Simulation summary

Ba2ZrSnO6 in P4/mmm was studied in DFT (LDA) (remark: doubtful), where its orientationally averaged effective hole mass (harmonic average) equals 1.086 mₑ. Within DFT-PBEsol, SnTlRbF6 in P3m1 (on the lattice of CsTlSnF6) (remark: doubtful) is found to have an orientationally averaged effective hole mass (harmonic average) of 3.056 mₑ.